Simulation summary

1. Ag<sub>2</sub>CuF<sub>5</sub> (Pbam): r2SCAN+U nearest neighbours (Cu–F) 1.90 Å, nearest neighbours (Ag–F) 2.28 Å
2. Yb<sub>5</sub>Re<sub>2</sub>O<sub>12</sub> (C2/m): r2SCAN nearest neighbours (Re–O) 1.90 Å, nearest neighbours (Yb–O) 2.19 Å